Simulation summary

In5P2AsSb2 (space group I-4m2), Sn substituting for In (next to 2 P and 2 Sb), 1 in 25 by r²SCAN → lattice constant a 4.400 Å, lattice constant c 31.04 Å, change in volume per atom 0.688 %
Ga3Pd2Y2 (space group C2/m), neutral Pd_Y defect, 28-atom cell by vdW-DF-C09 → density of states within about 0.4 eV of the Fermi level 0.528 states/eV per atom
Hg3Zn4Te7 (space group Cm), Cd substituting for Zn (site 4 of 4), 1 in 12 by vdW-DF2 (remark: doubtful: it includes the strain energy of another functional's geometry) → substitution energy 0.04 eV
Ag2Ca3 (100) (space group P4/mbm), 4.0 Å film by r²SCAN+SOC (remark: doubtful) → density of states within about 0.2 eV of the Fermi level 0.783 states/eV per atom
Co (space group Fm-3m), Sb substituting for Co, 1 in 27 by GGA-PBEsol → substitution energy 0.37 eV
Co4Mn (110) (space group I4/m), 7.7 Å film by HSE06 → computed band gap 0.00 eV
PdLa2O2 (100) (space group I4/mmm), 7.9 Å film by AM05 (remark: doubtful: it includes the strain energy of another functional's geometry) → surface energy 0.78 J/m²
La6AsP2Te3 (space group P-1), Se_P defect, 1 in 8 by HSE06 → density of states within about 0.4 eV of the Fermi level 0.350 states/eV per atom
AgMgCa4 (space group P4/mmm), Li_Ag defect, 1 in 4 by rev-vdW-DF2 → density of states within about 0.4 eV of the Fermi level 0.885 states/eV per atom
Al11ZnTi4 (space group P4mm), Ga_Al defect (site 6 of 7), 2.27% Ga by HSE06 → density of states within about 0.4 eV of the Fermi level 0.264 states/eV per atom
In2Au2Ca (space group P-1), Tl_In defect (5-fold site), 1 in 12 by BEEF-vdW → density of states within about 0.4 eV of the Fermi level 0.333 states/eV per atom
ZnRhCa (110) (space group Pnma), 11.1 Å film by GGA-PBEsol → work function 3.34 eV
Bi2MnSe4 (space group I4_1/amd), neutral Se_Bi defect, 28-atom cell by r²SCAN (remark: doubtful) → net spin moment of the cell 0.999 μB
ordered In0.4Al0.6N (space group R3m), neutral V_N defect (site 4 of 5), 40-atom cell by r²SCAN (remark: doubtful) → computed widest gap near the Fermi level 1.432 eV
VMo3S6Se2 (space group Imm2), As_Se defect, 1 in 4 by rVV10 → density of states within about 0.4 eV of the Fermi level 0.511 states/eV per atom
ZrScMg (space group I4mm) by PET-OMat-S (machine-learned potential) → lowest optical phonon at the zone centre (negative if imaginary) 170.0 cm⁻¹
ordered Ta0.25Nb0.75Pt3 (space group Fmm2) by r²SCAN → mean distance from Nb to its 12 nearest neighbours 2.805 Å
In4CuLiP2S4 (space group Pmn2_1) by PET-OMat-S (machine-learned potential) → formation energy -0.55 eV per atom
V2WNbS8 (space group Imm2), Cl_S defect (site 2 of 4), 1 in 16 by r²SCAN+D3(BJ) → lattice constant a 3.215 Å, lattice constant b 24.23 Å, lattice constant c 5.577 Å, mean distance from the doped site to its 3 nearest neighbours 2.462 Å, change in volume per atom 0.154 %
SnMgSi2O6 (space group R3), free-standing 2D crystal, 3 layers by HSE06+D3 → computed smallest direct gap 2.744 eV
CdRaSbF (space group P4/nmm), neutral V_F defect, 32-atom cell by DD-RSH-CAM → computed widest gap near the Fermi level 0.290 eV, largest spin moment on one atom 0.057 μB
HC2N3 (space group Cmc2_1), neutral N_i defect, 48-atom cell by r²SCAN+D3(BJ)-ATM → computed gap between filled and empty levels 1.336 eV
Al2YbGe2, (0001) surface slab, about 14 Å thick, with Ga for the outermost Al by rMS-RPBEl (remark: doubtful) → density of states within about 0.2 eV of the Fermi level 0.100 states/eV per atom
AgPt7 (space group Fm-3m), neutral Ag_Pt defect (next to 12 Pt), 32-atom cell, Pt-rich by GGA-PBEsol → formation energy 0.53 eV
NiB (110) (space group I4_1/amd), 4.1 Å film by HSE06 → work function 5.43 eV
CoCaTeO5 (space group C2/c) by GGA-PBEsol → volume 12.9 Å³ per atom
V2NiSe6 (space group C2/m), S_Se defect (site 2 of 3), 1 in 18 by HSE06+D3(BJ) → substitution energy -0.43 eV
AgTeI (010) (space group C2/m), 4.2 Å film by SOGGA → electron affinity 4.85 eV
Pb2InLiO6 (space group R3), neutral In_Pb defect (site 2 of 2), 30-atom cell, from the pure elements by r²SCAN → formation energy -0.08 eV
TiCsTe2 (space group C2/c), neutral Te_Ti defect, 32-atom cell by HSE06 → computed widest gap near the Fermi level 1.515 eV, computed gap between filled and empty levels 1.515 eV, net spin moment of the cell 4 μB, largest spin moment on one atom 0.941 μB
Cd3Mg2STe4 (space group R3m) by LDA → electron effective mass 0.10 electron masses
In3Ni5 (space group Cmmm) by MACE-MPA-0 (machine-learned potential) → volume 14.4 Å³ per atom